Computed values

crystal, space group, case, functional, result
RbBr, Pm-3m, "+2.25% shear, axes [001] and [110]", LDA, mean distance to the nearest neighbour 3.397 Å; shortest distance from Br to its first shell of neighbours 3.397 Å; longest distance from Br to its first shell of neighbours 3.470 Å
HgSr, Pm-3m, -, PBE+D3, bulk modulus 30 GPa
WTa, P2/m, -, r2SCAN+SOC, density of states within about 0.2 eV of the Fermi level 0.751 states/eV per atom
Zn4SSe2Te, Amm2, -, PBE+D3(BJ), hole mass (harmonic mean over directions) 0.240 m_e